Task: estimate the r2SCAN result for a (11-20) slab of ordered Ga0.5Al0.5Sb (R3m, rhombohedral) (remark: on (11−20), C next to Al, H to Al and Sb).
Answer: kinetic barrier to dissociation of surface-bound CH4 with the r2SCAN meta-GGA 1.54 eV, r2SCAN CH4(g) dissociative chemisorption barrier 1.46 eV, r2SCAN final-state (FS) energy of CH4 split into neighbouring adsorbates 0.55 eV and transition-state energy E_TS for dissociative adsorption of CH4 (r²SCAN) 1.46 eV

Q: What does r2SCAN give for a (110) slab of AcLiN (P4/nmm, tetragonal) (remark: on (110), C next to Ac, H to Ac and N)?
A: The kinetic barrier to dissociation of surface-bound CH4 with the r2SCAN meta-GGA is 0.88 eV, the r2SCAN CH4(g) dissociative chemisorption barrier is 0.761 eV and the transition-state energy E_TS for dissociative adsorption of CH4 (r²SCAN) is 0.76 eV.